Computed values

## trigonal yttrium oxide sulfide, (10-10) surface, terminated by a half layer of S over YO, from the bulk band edges
HSE06 results
ionization potential: 6.64 eV

## SnIn<sub>2</sub>ZnP<sub>4</sub> (I-42m, No. 121), missing tin atom
r2SCAN with HSE06 band edges results
zero-phonon line energy E<sub>ZPL</sub> for capture of an electron by the defect with charge +2: 0.87 eV
lattice relaxation energy for electron capture by the +2 charge state: 0.52 eV
mean energy of the phonons coupled to electron capture by a center of charge +2: 12 meV
lower-bound estimate of the Huang–Rhys parameter S for electron trapping in charge state +2: 44.6
classical CC-diagram barrier to nonradiative electron trapping by a defect of charge +2: 0.06 eV

## germanium difluoride (GeF<sub>2</sub>) (Pnma, No. 62), (211) surface, terminated by a half layer of F over F
r2SCAN+rVV10 results
height of occupied surface states above the valence-band maximum (VBM): 0.10 eV
azimuthally averaged tensile surface stress: 0.1 N/m

## La2Ni2In (Pbam), (010) surface, ending in La over Ni
r²SCAN results
azimuthally averaged tensile surface stress: 1.0 N/m

## ordered Cd<sub>0.5</sub>Zn<sub>0.5</sub>Se (P3m1, No. 156), (10-12) surface, terminated by a half layer of Se over CdSe and, on the other side, terminated by a half layer of Se over Zn
r2SCAN+rVV10 results
average surface formation energy: 0.71 J m-2
height of occupied surface states above the valence-band maximum (VBM): 0.54 eV
isotropic part of the mean tensile surface stress: 0.1 N/m

## hexagonal chromium disilicide, (10-11) surface, terminated by Si over CrSi, from the bulk band edges
r²SCAN results
EA: 4.12 eV

## Ni<sub>3</sub>Ba<sub>2</sub> (P-3m1, No. 164)
r2SCAN+rVV10 results
average volume per atom: 27.2 Å³ per atom

## Na<sub>2</sub>UO<sub>5</sub>B (Cmcm, No. 63), (110) surface, terminated by O over U
r2SCAN+U results
surface energy: 0.87 J m-2

## BeSnSb2 (I-42d), (110) surface, ending in Sb over BeSn, from the bulk band edges
HSE06 results
EA: 4.24 eV

## AlBi3O6 (No. 36), (010) facet, top layer 2 O, then O
r²SCAN results
change in distance of the outermost O atoms from the slab midplane on relaxation: -0.10 Å

## Ni<sub>4</sub>Sr<sub>3</sub>Ge<sub>4</sub> (Immm, No. 71), (100) surface, terminated by Ni4Sr3Ge4 over Ni4Sr3Ge4
r²SCAN results
change in distance of the outermost Ni atoms from the slab midplane on relaxation: -0.27 Å

## Sn<sub>2</sub>Ca<sub>5</sub>As<sub>6</sub> (Pbam, No. 55), carbon on the arsenic site, at (x, y, z) = (0.13, 0.8, 0), Wyckoff 4g
HSE06 results
charge-state transition level (0/−) referenced to the VBM: 0.01 eV
charge-state transition level (0/−) under the CBM: 0.79 eV